Simulation summary

At the PET-OMat-S (machine-learned potential) level, TaAuAl [P4/nmm] (remark: without LO-TO splitting) shows a highest optical phonon frequency at Γ of 255 cm⁻¹.
According to rev-vdW-DF2, rhombohedral Bi2Te3 (+1.5% strain applied along the [11-20] axis) has a lowest zone-centre optic mode frequency (negative when imaginary) of 40.69 cm⁻¹.
At the PBEsol level, ZrNi6Al [P4/mmm] (remark: without LO-TO splitting) shows a highest optical phonon frequency at Γ of 337 cm⁻¹.
At the LDA level, Sr2MgAs2 [Cmc2_1] shows a mean atomic volume of 27.4 Å³/atom.
According to PET-MAD-S 1.6 (machine-learned potential), Cs2GeP2 [Ibam] has a mean atomic volume of 34.3 Å³/atom.
According to PBEsol, Si3GeO8 [Pmmm] has a mean atomic volume of 8.2 Å³/atom.
According to N12, Sn5Ge4Si [Imm2] has a ΔE_f of 0.09 eV atom⁻¹.
According to PET-MAD-S 1.6 (machine-learned potential), CaPd2Sn [R-3m] has a Hill shear modulus of 29.19 GPa, an E_VRH of 74.96 GPa, a stiffness matrix element C11 of 151.0 GPa, a stiffness matrix element C12 of 65.49 GPa, a stiffness matrix element C13 of 29.46 GPa and a stiffness matrix element C33 of 54.52 GPa.
According to LDA, Sn3S2Se4 [P-3m1] has a calculated band-gap energy of 0.60 eV.
According to HSEsol, Zr4CO [P2/m] has a DOS within ~0.2 eV of E_F of 0.593 states/eV per atom.
At the vdW-DF-cx level, C2NbMo3 [P-3m1] shows a DOS within ~0.4 eV of E_F of 0.458 states/eV per atom.
According to vdW-DF3-opt2, PtCdAgZn [P4mm] (remark: doubtful) has a mean Fermi speed of 8.401 10⁵ m/s.
According to PBEsol, ordered Sc0.8Ga0.2N [Immm] has a lowest zone-centre optic mode frequency (negative when imaginary) of 91.54 cm⁻¹.
According to r2SCAN, CsRbLi4I6 [C2/m] has a m_h* (harmonic average over directions) of 0.788 m_e.
At the r2SCAN level, BeCN2 [I-4m2] shows a lowest zone-centre optic mode frequency (negative when imaginary) of 366.2 cm⁻¹.
According to HSE06, Y2Rh3Zn [R-3m] (remark: doubtful: it includes the strain energy of another functional's geometry) has a ΔE_f of -0.88 eV atom⁻¹.
At the r2SCAN level, ordered Cs2Te0.5Se0.5 [P4/mmm] shows a ΔE_f of -1.26 eV atom⁻¹.
According to DD-PBE0, RbGeSbBr6 [P312] (-1% strain applied along the [0001] axis) has a calculated smallest direct gap of 4.218 eV.
According to HSE06, Li2CdGeS2Se2 [C2] (remark: doubtful) has a m_h* (harmonic average over directions) of 0.577 m_e.
According to HSE06+D3(BJ), Hg3Ga3S3Te2Se [P31m] has a calculated band-gap energy of 0.00 eV.
According to PET-MAD-S 1.6 (machine-learned potential), Cs4Li4Te3S [I4mm] (remark: without LO-TO splitting) has a highest optical phonon frequency at Γ of 338 cm⁻¹.
At the PET-OMat-S (machine-learned potential) level, Zr2TiNiSi4 [Pm] shows a lowest zone-centre optic mode frequency (negative when imaginary) of 128.5 cm⁻¹.
According to HISS, CsFeF6 [R-3m] has a Debye temperature from elastic constants of 155.3 K.
According to r2SCAN, ordered Ba0.5Sr0.5Pb2Te3 [C2/m] (-1.2% strain applied along the [010] axis) has a lattice parameter a of 8.187 Å, a unit-cell parameter b of 13.98 Å, a lattice parameter c of 8.170 Å, a density ρ of 6.834 g/cc, a mean nearest-neighbour distance of 3.247 Å and a d_min(Pb–first shell) of 3.205 Å.